Q: What does r2SCAN meta-GGA give for CaLa3Rh4O14 (Pmna, orthorhombic)?
A: The enthalpy of formation is -2.12 eV atom⁻¹.

Task: estimate the r2SCAN meta-GGA result for eta-Ta2N3 (Pnma).
Answer: enthalpy of formation -1.24 eV atom⁻¹

Q: What does r2SCAN meta-GGA give for ScZrN2 (I41/amd, tetragonal)?
A: The enthalpy of formation is -2.10 eV atom⁻¹.

Task: estimate the r2SCAN meta-GGA result for Y2Pd2O7 (Fd-3m, cubic).
Answer: enthalpy of formation -2.15 eV atom⁻¹

In experiments on TeO2 (Pbca), the formation enthalpy is -325.3 kJ/mol (tellurite, orthorhombic, 298 K).
Task: estimate the HSE06+D3 result for tellurium dioxide (Pbca, orthorhombic).
Answer: enthalpy of formation -0.92 eV atom⁻¹

Q: What does r2SCAN meta-GGA give for Tm11S15 (C2/m, monoclinic)?
A: The enthalpy of formation is -2.37 eV atom⁻¹.

Task: estimate the r2SCAN meta-GGA result for MgSc3CO3 (Pm-3m, cubic).
Answer: enthalpy of formation -2.59 eV atom⁻¹

Q: What does r2SCAN+D4 give for C16H20B2N2 (P-1, triclinic)?
A: The enthalpy of formation is 0.01 eV atom⁻¹.

Q: What does GGA-PBEsol give for KZnGaAl2P4 (P3m1, trigonal)?
A: The enthalpy of formation is -0.47 eV atom⁻¹.

Q: What does r2SCAN meta-GGA give for NaLaAl4Si4 (P4/mmm)?
A: The enthalpy of formation is -0.22 eV atom⁻¹.

Q: What does GGA-PBEsol give for Ti5In2C3 (R-3m, rhombohedral)?
A: The enthalpy of formation is -0.80 eV atom⁻¹.

Q: What does r2SCAN meta-GGA give for TiRuRhAl (F-43m)?
A: The enthalpy of formation is -1.05 eV atom⁻¹.

In the lab, SrWO4 (I41/a) shows a formation enthalpy of -398.3 kcal/mol (298 K).
Q: What does r2SCAN meta-GGA give for scheelite strontium tungstate?
A: The enthalpy of formation is -2.89 eV atom⁻¹.

Task: estimate the r2SCAN meta-GGA result for CdInPS (P3m1, trigonal).
Answer: enthalpy of formation -0.58 eV atom⁻¹

Q: What does r2SCAN meta-GGA give for GaSiPN4 (R-3, rhombohedral)?
A: The enthalpy of formation is -0.84 eV atom⁻¹.

Task: estimate the r2SCAN meta-GGA result for Bi2SnS4 (Pnma, orthorhombic).
Answer: enthalpy of formation -0.42 eV atom⁻¹

Task: estimate the r2SCAN meta-GGA result for BaPd2O3 (I41/amd, tetragonal).
Answer: enthalpy of formation -1.41 eV atom⁻¹

Q: What does r2SCAN meta-GGA give for Cu3RuO6 (R-3)?
A: The enthalpy of formation is -0.76 eV atom⁻¹.

Task: estimate the HSE06 hybrid DFT result for KMo2O4 (P-1, triclinic).
Answer: enthalpy of formation -1.90 eV atom⁻¹

Q: What does r2SCAN meta-GGA give for ScFeCo2 (Fm-3m, cubic)?
A: The enthalpy of formation is -0.20 eV atom⁻¹.

Task: estimate the r2SCAN meta-GGA result for Al2Zr3O6(BO3)2 (R-3).
Answer: enthalpy of formation -3.25 eV atom⁻¹

Q: What does r2SCAN+U give for SrFeP2O7 (P21/c)?
A: The enthalpy of formation is -2.69 eV atom⁻¹.

Q: What does r2SCAN+rVV10 give for SrZrTe3 (Pnma)?
A: The enthalpy of formation is -1.39 eV atom⁻¹.

Measurements on Ca3N2 (Ia-3) find a formation enthalpy of -426 kJ/mol, or -0.883 eV/atom (298 K).
Task: estimate the r2SCAN meta-GGA result for calcium nitride (Pbca, orthorhombic).
Answer: enthalpy of formation -0.93 eV atom⁻¹

Q: What does r2SCAN+rVV10 give for MgAl2Se4 spinel?
A: The enthalpy of formation is -1.12 eV atom⁻¹.

Task: estimate the r2SCAN+U result for zircon-type ScVO4 (I41/amd).
Answer: enthalpy of formation -3.07 eV atom⁻¹

In the lab, LaN (Fm-3m) shows a formation enthalpy of -72 kcal/mol (298 K).
Q: What does r2SCAN meta-GGA give for lanthanum nitride (R3m, rhombohedral)?
A: The enthalpy of formation is -1.53 eV atom⁻¹.

Q: What does r2SCAN+U give for ErCuO2 (P2/c, monoclinic)?
A: The enthalpy of formation is -2.72 eV atom⁻¹.

Q: What does r2SCAN meta-GGA give for ZrNb3Zn (P4mm, tetragonal)?
A: The enthalpy of formation is -0.10 eV atom⁻¹.

Task: estimate the r2SCAN meta-GGA result for W3Al (Fm-3m, cubic).
Answer: enthalpy of formation 0.14 eV atom⁻¹

Q: What does r2SCAN+rVV10 give for In3GaSeS3 (P21/m)?
A: The enthalpy of formation is -0.68 eV atom⁻¹.

Task: estimate the r2SCAN meta-GGA result for KCa4(AsO4)3 (C2/c, monoclinic).
Answer: enthalpy of formation -2.42 eV atom⁻¹